First-principles data

We ran r2SCAN on rhombohedral Ru<sub>3</sub>Sr<sub>2</sub>BaO<sub>9</sub> (No. 160) (remark: doubtful: the cell and its end members may not have kept one structure) and found that its mixing energy relative to BaRuO<sub>3</sub> and SrRuO<sub>3</sub> in the R-3m structure is 3.909 meV/atom.